First-principles data

Within SCAN+rVV10, Co2AlSn intermetallic (I4/mmm) (remark: doubtful: it includes the strain energy of another functional's geometry) is found to have a formation energy of -0.24 eV/atom.
LaNiPtSn2 intermetallic (P4/nmm) was studied in TM, where its formation energy equals -0.80 eV/atom.
Within RPA@PBEsol, Mn2CoSi (manganese cobalt silicide) (F-43m) (remark: doubtful: it includes the strain energy of another functional's geometry) is found to have a formation energy of -0.30 eV/atom.
Within mBEEF, C8H4Cr2O8P2 (Cmce) (remark: doubtful: it includes the strain energy of another functional's geometry) is found to have a formation energy of -0.65 eV/atom.
Within rSCAN, SrAl2S4 (strontium aluminum sulfide) (I422) (remark: doubtful: it includes the strain energy of another functional's geometry) is found to have a formation energy of -1.70 eV/atom.
Within HSE06, ordered Ta0.5Nb0.5W (Fm-3m) is found to have a formation energy of -0.07 eV/atom.
Hf2Sn intermetallic (P63/mmc) was studied in PBEsol, where its formation energy equals -0.36 eV/atom.
SbCl5 (P63/mmc) was studied in MS0 (remark: doubtful: it includes the strain energy of another functional's geometry), where its formation energy equals -0.70 eV/atom.
Cs3Au2I (cesium gold iodide) (P4/mmm) was studied in HSE06, where its formation energy equals -0.75 eV/atom.
Fe6O (iron oxide) (P-31m) was studied in SCAN (remark: doubtful: it includes the strain energy of another functional's geometry), where its formation energy equals -0.23 eV/atom.
BaSrCuP2 (Cmc21) was studied in SevenNet-l3i5 (machine-learned potential), where its formation energy equals -0.80 eV/atom.
Within MACE-MPA-0 (machine-learned potential), CsAuHgO2 (cesium gold mercury oxide) (Cmme) is found to have a formation energy of -0.67 eV/atom.